Simulation summary

With DFT (r2SCAN), we obtain for a (0 1 0)-oriented surface of YWB4 (Pbam, No. 55) (film 11.6 angstroms in thickness) a work function of 4.34 eV. With hybrid DFT (HSE06), we obtain for BeCd2Te3 (Cmc21, No. 36) a formation energy of -0.54 eV/atom. With r²SCAN+D3(BJ), we obtain for a (1 0 0)-oriented surface of RbAgO2 (C2/c, No. 15) (film 13.1 angstroms in thickness) an electron affinity of 4.08 eV. With HISS, we obtain for a (1 1 0)-oriented surface of CoCr2Se4 (C2/m, No. 12) (film 3.4 angstroms in thickness) a net magnetic moment of 1.00 μB/atom.